Computed values

PtAg4 in C2/m by DFT (r2SCAN) => ε2^inter(3 eV) 7.7, ε2^inter(5 eV) 4.5
BaMg₂P₂O₈ in P3̄ by DFT (r2SCAN) => energy separation ΔE to the next valence band 0.00 eV
CaF2-type Ga₂Pt by DFT (r2SCAN) => Fermi-level density of states g(EF) in the presence of SOC 0.36 per eV per atom
Sr3GaGe3 in C2/m by DFT (r2SCAN) => Sr 4d PDOS at EF (states/eV/Sr atom) 0.26, Ga 4s PDOS at EF (states/eV/Ga atom) 0.055, Ga 4p PDOS at EF (states/eV/Ga atom) 0.14, Ge 4s PDOS at EF (states/eV/Ge atom) 0.021, Ge 4p PDOS at EF (states/eV/Ge atom) 0.16
Sc4InC2Sb in P-6m2 by DFT (r2SCAN) => Sc 3d PDOS at EF (states/eV/Sc atom) 0.40, In 5s PDOS at EF (states/eV/In atom) 0.058, In 5p PDOS at EF (states/eV/In atom) 0.29, C 2p PDOS at EF (states/eV/C atom) 0.016, Sb 5s PDOS at EF (states/eV/Sb atom) 0.013, Sb 5p PDOS at EF (states/eV/Sb atom) 0.30
Zn₂AsCl in I4̄2d by DFT (r2SCAN) => E_hull 36 meV atom⁻¹, cohesive energy Ec 2.40 eV atom⁻¹, ρ_calc 4.30 g/cm3
Al₂Sr₃As₄ in Pnnm by r2SCAN+rVV10 => closest Al–As contact distance 2.46 angstrom, closest Sr–As contact distance 3.06 angstrom
La₅BaSb₆ in C2/m by r2SCAN+rVV10 => Fermi-level density of states g(EF) in the presence of SOC 0.35 per eV per atom
Sc2CrRh5B2 in P4/mbm by DFT (r2SCAN) (remark: metallic, and in good metals electrons carry most of the heat) => Pugh's ductility index (B/G) 2.36, longitudinal elastic wave velocity (vl) 6.07 km s⁻¹, transverse sound velocity 3.16 km s⁻¹, vm 3.54 km s⁻¹, Debye temperature (ΘD) 445 K, theoretical minimum κL 1.2 W m⁻¹ K⁻¹
Cr₉In₇S₂₄ in Cm by DFT (r2SCAN) => formation energy -0.92 eV atom⁻¹
Ba2Ag8S7 in Pmn21 by DFT (r2SCAN) => energy separation ΔE to the next valence band 0.00 eV
Zn₂Rb₂O₃ in C2/m by DFT (r2SCAN) => computed bandgap energy 2.01 eV
AlNa₃O₃ in P2₁/c by r2SCAN shifted to the HSE06 gap => index of refraction along b at a wavelength of 589 nm 1.58, refractive index at 589 nm for light polarized at 32° to a 1.58, principal index of refraction at λ = 589 nm with vibration direction 28° from c 1.59
CsBeScTe3 in Cmcm by r2SCAN+rVV10 => energy separation ΔE to the next valence band 0.22 eV
CaAuIn in Pnma by DFT (r2SCAN) => ε2^inter(0.5 eV) 59, ε2^inter(0.75 eV) 46, ε2^inter(1 eV) 36, ε2^inter(1.25 eV) 30, ε2^inter(1.5 eV) 21, ε2^inter(2 eV) 18
PuScKCl₆ in P3̄1c by hybrid DFT (HSE06) => computed bandgap energy 1.09 eV